Calculated properties

TiNb₃C₄ (Pm3̄m) / rSCAN / computed band gap: 0.0 eV
RuRhInSn (F-43m) / SOGGA11 / computed band gap: 0.0 eV
NbTiMo2 (F-43m), on the lattice of NbWMo2 / mBEEF / computed band gap: 0.0 eV
SrAl₂Te₄ (P4/nbm) / HSE06 / computed band gap: 2.0 eV
MgGa2SiN4 (Pmm2), on the lattice of MgGa2GeN4 / HISS / computed band gap: 3.6 eV
CaAuHg₃ (I4mm) / HSE12s / computed band gap: 0.0 eV
Ca₂AuCu₃ (Cm), in the Ca₂AuZn₃ lattice / r2SCAN / computed band gap: 0.0 eV
GaGe₅ (P3̄m1) / LDA / computed band gap: 0.0 eV